First-principles data

## ScAlO3 perovskite (Pnma)
a fit to the RPA's screening (on r²SCAN's bands) results
reciprocal screening length: 1.49 Å⁻¹

## CsCaAl4Ge4 (cesium calcium aluminum germanide) (No. 123), (001) face
PBE results
electron work function: 1.3 eV

## 8 micron thick silicon with a doping level of 3E14/cm³ and containing Se-Ga centers
VASP (PBE, one k-point) results
first defect level relative to the VBM: 0.707 eV
trap depth Ec − Et of the last level: 0.448 eV
dark current density (log10): -16.7 A/cm²

## CaPdPtSi2 (calcium palladium platinum silicide) (No. 107)
r2SCAN results
mean atomic volume: 18 A^3/atom

## threefold vacancy in polar HfO2 at Δμ(O) = −2.1 eV
Our DFT code (r²SCAN, Freysoldt) results
first-electron thermal trap depth below the CBM: 2.23 eV
relaxation energy (1st e⁻): 1.04 eV
E_opt of the first trapped electron: 3.27 eV
E_bind: 0.000 eV

## LiZnVO4 (lithium zinc vanadate) (No. 146)
r²SCAN+U, scaled to measurement results
Eem(Mn²⁺) from r²SCAN+U: 2.17 eV

## GaAs, doped with 10^19.12 cm⁻³ Zn, grown at 1000 °C with anion share 0.45
HSE (33% exact exchange) defect and phase energies in mass action results
log10 dopant solubility [cm^-3]: 20.21
dopant supersaturation: -0.575 eV

## CuI with a CuBr content of 10% and sulfur doping of 10^15.1 cm⁻³, for a growth temperature of 200 °C and an anion share of 0.68
VASP (PBEsol with hybrid band edges) results
log10 of the hole concentration in cm⁻³: 18.38
acceptor ionization energy EA: 0.354 eV
decimal logarithm of the compensation charge density in cm⁻³: 16.75
log10 dopant solubility [cm^-3]: 16.55
dopant supersaturation: -0.0685 eV